Computed values

According to DFT-PBEsol, AsNO in Cc, monoclinic has a Hill shear modulus of 24.79 GPa, a polycrystalline Young's modulus (Hill) of 61.35 GPa, a Poisson's ratio from the Hill-averaged bulk and shear moduli of 0.237, a longitudinal sound velocity v_l (polycrystalline) of 4.333 km/s and a shear sound speed (polycrystalline) of 2.543 km/s. According to DFT-PBEsol, AgPdY2 in Fm-3m, cubic has an average volume per atom of 22 Å^3/atom. According to DFT-HSE06, HgCd2Pb2Se5 in Cm, monoclinic has an average volume per atom of 33 Å^3/atom. According to DFT-HSE06, Na5H4F in R-3m, rhombohedral (+1% biaxial strain in the (0001) plane, other dimensions held) has a calculated direct gap E_g,dir of 5.362 eV, an E_strained − E_unstrained of 0.496 meV per atom and an average of the two in-plane principal stresses (tension taken as positive) of 0.664 GPa. At the MACE-MPA-0 (machine-learned potential) level, NbWRuCo5 in Pmm2 shows a lowest zone-center optical phonon frequency (negative if imaginary) of 123.6 cm-1. According to DFT-PBEsol, Ca4AgAu2Bi in R-3m has a near-Fermi-level density of states (DOS, window half-width ≈ 0.2 eV) of 0.516 states/eV per atom. According to DFT-r2SCAN, Y2Sr2O5 in P4/mmm, tetragonal has a CBM effective mass of 0.39 m_0. At the r2SCAN+SOC level, NbBaP2 in R-3m, rhombohedral shows a formation energy of -0.9 eV/atom.